{"compound": "ordered Hf0.5Ti0.5N", "space_group": "#164", "system": "(10-10) facet, 3.6 Å film", "method": "DFT (PBEsol)", "electronic density of states near the Fermi level (within about 0.2 eV) [states/eV per atom]": 0.614}
{"compound": "MgLaNi2Ga2", "space_group": "#164", "system": "(11-20) facet, 4.2 Å film", "method": "DFT (PBEsol)", "electronic density of states near the Fermi level (within about 0.2 eV) [states/eV per atom]": 0.706}
{"compound": "Nb4Ru5Co", "space_group": "#12", "method": "optPBE-vdW", "electronic density of states near the Fermi level (within about 0.2 eV) [states/eV per atom]": 0.627}
{"compound": "Ti2InN", "system": "(11-20) film, about 9 Å thick (on the ordered crystal's own axes)", "method": "mTASK", "electronic density of states near the Fermi level (within about 0.2 eV) [states/eV per atom]": 0.463}
{"compound": "TiCoGa2", "system": "film with its surfaces parallel to the (001) planes, about 9 Å thick (on the ordered crystal's own axes), with Al for the outermost Ga", "method": "DFT (PBEsol)", "electronic density of states near the Fermi level (within about 0.2 eV) [states/eV per atom]": 0.475}
{"compound": "Mn2VS4", "space_group": "#12", "system": "(001) facet, 10.4 Å film", "method": "r2SCAN meta-GGA", "electronic density of states near the Fermi level (within about 0.2 eV) [states/eV per atom]": 0.469, "spin polarization around the Fermi energy [%]": 99.80, "largest local spin magnetic moment μ_spin [μB]": 4.168}
{"compound": "PuCoC2", "space_group": "#38", "system": "(010) facet, 4.5 Å film", "method": "r²SCAN+SOC", "remark": "doubtful", "electronic density of states near the Fermi level (within about 0.2 eV) [states/eV per atom]": 0.748, "largest local spin magnetic moment μ_spin [μB]": 4.921, "largest orbital moment magnitude on any atom [μB]": 1.449}
{"compound": "Rh2B", "space_group": "Pnma", "system": "(010) surface, 5.7 Å film", "method": "vdW-DF-cx", "electronic density of states near the Fermi level (within about 0.2 eV) [states/eV per atom]": 1.120}
{"compound": "Ta2MoCrN4", "space_group": "#187", "method": "r2SCAN meta-GGA", "electronic density of states near the Fermi level (within about 0.2 eV) [states/eV per atom]": 0.434}
{"compound": "CrCo2", "space_group": "#63", "system": "(010) facet, 12.8 Å film", "method": "r2SCAN meta-GGA", "remark": "doubtful", "electronic density of states near the Fermi level (within about 0.2 eV) [states/eV per atom]": 0.957, "spin polarization around the Fermi energy [%]": -23.09, "largest local spin magnetic moment μ_spin [μB]": 2.003}
{"compound": "Co4CuSe8", "space_group": "#216", "system": "(001) facet, 9.8 Å film", "method": "HSE06 hybrid DFT", "electronic density of states near the Fermi level (within about 0.2 eV) [states/eV per atom]": 0.369}
{"compound": "CoNi4Cu5", "space_group": "#12", "system": "(100) facet, 6.2 Å film", "method": "DFT (PBEsol)", "electronic density of states near the Fermi level (within about 0.2 eV) [states/eV per atom]": 1.102, "spin polarization around the Fermi energy [%]": -63.57, "largest local spin magnetic moment μ_spin [μB]": 1.766}
{"compound": "Fe5Ga", "space_group": "#65", "method": "HSE06 hybrid DFT", "electronic density of states near the Fermi level (within about 0.2 eV) [states/eV per atom]": 0.270, "spin polarization around the Fermi energy [%]": -24.63, "largest local spin magnetic moment μ_spin [μB]": 3.029}
{"compound": "SrAg2GaSn", "space_group": "#44", "method": "r²SCAN+SOC", "electronic density of states near the Fermi level (within about 0.2 eV) [states/eV per atom]": 0.446}
{"compound": "Mg4YPt5", "space_group": "#123", "system": "(101) facet, 9.8 Å film", "method": "HSE06 hybrid DFT", "electronic density of states near the Fermi level (within about 0.2 eV) [states/eV per atom]": 0.259}
{"compound": "MoAl", "space_group": "Fd-3m", "system": "(110) surface, 8.7 Å film", "method": "r2SCAN meta-GGA", "electronic density of states near the Fermi level (within about 0.2 eV) [states/eV per atom]": 0.598}
{"compound": "Ti4SnC2Se", "space_group": "#187", "system": "(11-20) facet, 4.8 Å film", "method": "DFT-LDA", "electronic density of states near the Fermi level (within about 0.2 eV) [states/eV per atom]": 0.430}
{"compound": "SrCa2Al", "system": "film with its surfaces parallel to the (110) planes, about 8 Å thick (on the ordered crystal's own axes), with Sc for the outermost Ca", "method": "AM05", "electronic density of states near the Fermi level (within about 0.2 eV) [states/eV per atom]": 1.419}
{"compound": "Sc2HfIn3", "space_group": "#123", "system": "(110) facet, 6.7 Å film", "method": "r2SCAN meta-GGA", "electronic density of states near the Fermi level (within about 0.2 eV) [states/eV per atom]": 0.969}
{"compound": "LaFeCN", "space_group": "#129", "system": "(100) facet, 3.6 Å film", "method": "DFT (PBEsol)", "remark": "doubtful", "electronic density of states near the Fermi level (within about 0.2 eV) [states/eV per atom]": 0.591}
{"compound": "Hf2O", "space_group": "Pnnm", "system": "(001) surface, 7.9 Å film", "method": "vdW-DF-cx", "electronic density of states near the Fermi level (within about 0.2 eV) [states/eV per atom]": 0.667}
{"compound": "Y2Pt6Al", "space_group": "C2/m", "method": "r2SCAN meta-GGA", "electronic density of states near the Fermi level (within about 0.2 eV) [states/eV per atom]": 0.416}
{"compound": "CaNiGa2", "space_group": "Cmcm", "method": "vdW-DF", "electronic density of states near the Fermi level (within about 0.2 eV) [states/eV per atom]": 0.469}
{"compound": "Y6PdBi2", "space_group": "P-62m", "method": "HSE06 hybrid DFT", "electronic density of states near the Fermi level (within about 0.2 eV) [states/eV per atom]": 1.029}
{"compound": "MgScCu2Ga2", "space_group": "#164", "system": "(11-20) facet, 8.5 Å film", "method": "HSE06 hybrid DFT", "electronic density of states near the Fermi level (within about 0.2 eV) [states/eV per atom]": 0.371}
{"compound": "TaIr", "space_group": "#123", "system": "(110) facet, 8.1 Å film", "method": "DFT (PBEsol)", "electronic density of states near the Fermi level (within about 0.2 eV) [states/eV per atom]": 0.962}
{"compound": "Ta2MoN3", "space_group": "#187", "system": "(11-20) facet, 7.3 Å film", "method": "HSE06 hybrid DFT", "electronic density of states near the Fermi level (within about 0.2 eV) [states/eV per atom]": 0.280}
{"compound": "PtPd3", "space_group": "P-6m2", "system": "(11-20) surface, 6.8 Å film", "method": "HSE06 hybrid DFT", "electronic density of states near the Fermi level (within about 0.2 eV) [states/eV per atom]": 1.098}
{"compound": "Zr6N5O", "space_group": "C2/m", "system": "(010) surface, 9.7 Å film", "method": "DFT (PBEsol)", "electronic density of states near the Fermi level (within about 0.2 eV) [states/eV per atom]": 0.547}
{"compound": "LaScTiIr2", "space_group": "#119", "system": "(100) facet, 6.4 Å film", "method": "optB86b-vdW", "electronic density of states near the Fermi level (within about 0.2 eV) [states/eV per atom]": 0.908}
{"compound": "Hf2NiP", "space_group": "#11", "system": "(010) facet, 5.3 Å film", "method": "DFT-LDA", "electronic density of states near the Fermi level (within about 0.2 eV) [states/eV per atom]": 1.048}
{"compound": "MnGaSn", "space_group": "I4/mmm", "method": "DFT (PBEsol)", "electronic density of states near the Fermi level (within about 0.2 eV) [states/eV per atom]": 0.547, "spin polarization around the Fermi energy [%]": 5.34, "largest local spin magnetic moment μ_spin [μB]": 2.205}